We ran r2SCAN meta-GGA on RaNpO$_3$ (space group Imma, orthorhombic) and found that its ΔH$_f$ is -3.37 eV per atom.
We ran r2SCAN meta-GGA on Ra$_2$PrBiO$_6$ (space group R-3, rhombohedral) and found that its ΔH$_f$ is -2.51 eV per atom.
When Zr2Mn4Al3C3 (space group C2/c) is calculated with r2SCAN meta-GGA, the ΔH$_f$ is -0.45 eV per atom.
When Mg$_8$PtSn$_2$ (space group Immm, orthorhombic) is calculated with r2SCAN meta-GGA, the ΔH$_f$ is -0.30 eV per atom.
When Ca$_3$ScAg$_4$ (space group P4/mmm, tetragonal) is calculated with r2SCAN meta-GGA, the ΔH$_f$ is -0.26 eV per atom.
We ran r2SCAN meta-GGA on La$_2$YPt$_4$Ge$_3$ (space group P-4m2, tetragonal) and found that its ΔH$_f$ is -1.06 eV per atom.
We ran r2SCAN meta-GGA on Hf$_3$RhCu$_2$ (space group Cmmm, orthorhombic) and found that its ΔH$_f$ is -0.38 eV per atom.
We ran r2SCAN meta-GGA on Cu$_3$Ag (space group C2/m, monoclinic) and found that its ΔH$_f$ is 0.11 eV per atom.
We ran r²SCAN+rVV10 on NH4InBr3 (space group P-1) and found that its ΔH$_f$ is -0.68 eV per atom.
We ran r2SCAN meta-GGA on Pd$_{14}$AgSn (space group P4/mmm, tetragonal) and found that its ΔH$_f$ is -0.14 eV per atom.
When Cs$_2$NpBr$_4$Cl$_2$ (space group C2/m, monoclinic) is calculated with r²SCAN+rVV10, the ΔH$_f$ is -2.09 eV per atom.
We ran r2SCAN meta-GGA on Ag$_2$CuPdF$_6$ (space group P2$_1$/c, monoclinic) and found that its ΔH$_f$ is -1.44 eV per atom.